Simulation summary

[r²SCAN+D3(BJ)] Sn2S2SeTe in P3m1, No. 156: density of states within about 0.4 eV of the Fermi level = 0.205 states/eV per atom
[r2SCAN meta-GGA] Sr2HfRuO6 in I4/m, No. 87, F_O defect (6-fold site), 16.7% F substitution (remark: doubtful): density of states within about 0.4 eV of the Fermi level = 0.144 states/eV per atom, spin polarisation near the Fermi level = -86.69 %
[DFT-LDA] A15 Nb3Al in Pm-3n, No. 223, Zr_Nb defect, 16.7% Zr substitution (remark: doubtful: the average over energy may be far from the value at the Fermi level itself, and can even change the other way): density of states within about 0.4 eV of the Fermi level = 1.313 states/eV per atom
[DFT-LDA] CuZnS2 in P-4m2, No. 115, neutral Va_S defect, supercell size: 32 atoms: density of states within about 0.4 eV of the Fermi level = 0.493 states/eV per atom
[r2SCAN meta-GGA] MgAg6Zn in P4/mmm, neutral Mg interstitial, 32-atom cell: density of states within about 0.4 eV of the Fermi level = 0.261 states/eV per atom
[DFT-LDA] CaMg9Fe2 in P6/mmm, No. 191: density of states within about 0.4 eV of the Fermi level = 0.727 states/eV per atom, spin polarisation near the Fermi level = -38.99 %, largest spin moment on one atom = 2.659 μB
[DFT (PBE)] CrB-type CaSi, Ga_Si defect, 25% Ga substitution: density of states within about 0.4 eV of the Fermi level = 0.366 states/eV per atom
[DFT (PBEsol)] Fe2AsCl in P4mm: density of states within about 0.4 eV of the Fermi level = 0.523 states/eV per atom, spin polarisation near the Fermi level = 6.45 %, largest spin moment on one atom = 2.247 μB